First-principles data

HSE06 hybrid DFT gives a nearest-neighbor V_{Ga}–Se_{As} pair in zinc-blende GaAs (charge -1, spin 1/2, about Cs symmetry, nucleus: Ga with 4 As at 2.43 to 2.48 Å, 2.43 Å from the atom with the most spin, mean of 2 alike) (remark: probably depends on the cell's size; rough, as it's sensitive to the k-mesh; the isotropic part lacks core polarization) a smallest-magnitude principal value of the ⁶⁹Ga hyperfine tensor of -30.5 MHz, a middle principal value of A(⁶⁹Ga) by magnitude of -36.2 MHz and a largest-magnitude principal value of the ⁶⁹Ga hyperfine tensor of -38.0 MHz.